Calculated properties

Crystal; Space group; Case; Method; HSE06 band gap with 35% exact exchange [eV]
CuAsSe; Pbcn; share: 35; HSE06 with 35% exact exchange; 0.97
In4CdSb4S; R3m; share: 35; HSE06 with 35% exact exchange; 0.57